Calculated properties

[PET-MAD-S 1.6 (machine-learned potential)] CsClF (space group I4/mmm): formation energy per atom = -2.0 eV/atom
[r²SCAN] La2AsTe (space group P4/mmm): electron-phonon resistivity at 300 K = 23 micro-ohm cm
[PET-OMat-S (machine-learned potential)] Na5PS (space group P4/mmm): average volume per atom = 22 A^3/atom
[GGA-PBEsol] AuCuSn (space group I4/mmm): formation energy per atom = -0.1 eV/atom
[GW (G₀W₀@r2SCAN)] KSnFI2 (space group P21/m), +1.5% biaxial strain in the (001) plane: theoretical bandgap = 4.0 eV
[r²SCAN] GeSiS4 (space group I-4): electron effective mass = 0.94 m0
[LDA] ordered Al0.5In1.5S2Se (space group Cm) (remark: doubtful): direction-averaged hole mass mh (harmonic mean) = 0.778 m0
[PET-MAD-S 1.6 (machine-learned potential)] In4Al2AsBi5 (space group P3m1), on the lattice of In4Al2AsSb5 (remark: without LO-TO splitting): highest Γ-point phonon frequency = 313 1/cm